DFT results

When Ca-doped tetragonal (P42/nmc) HfO2 with Ca on 3.12% of cation sites and compensating vacancies on 1.56% of O sites (epitaxial constraint: polar phase (001), biaxial strain -1%, orientation of lowest energy for this phase, 1 SQS, Hf31CaO63) is calculated with r²SCAN+rVV10, the mean Born effective charge on Ca atoms is 2.54 e, the mean Born effective charge on Hf atoms is 5.25 e and the mean Born effective charge on O atoms is -2.62 e.